Calculated properties

We ran r²SCAN on W substituting for Mo at the (211) twin boundary in C11b MoSi2 (most stable site, one solute atom per 0.85 nm²) and found that its minimum W-Si distance from the solute is 2.49 angstrom, its minimum W-Mo distance from the solute is 3.13 angstrom, its q_Bader of the W solute is 0.12 e and its site volume of the W solute from Voronoi tessellation is 14.1 Å³.